## Mg₂TeO₅ (space group Cmcm)
r²SCAN+rVV10 results
total magnetic moment per atom: 0.00 μ_B/atom

## K₂TaNiSe₄ (space group C2/c)
r²SCAN+rVV10 results
remark: the magnetic order is undecided
total magnetic moment per atom: 0.12 μ_B/atom

## Ba₃Bi₂O (space group Cmcm)
r²SCAN+rVV10 results
total magnetic moment per atom: 0.00 μ_B/atom

## ZrNBr (space group R-3m)
r²SCAN+D4 results
total magnetic moment per atom: 0.00 μ_B/atom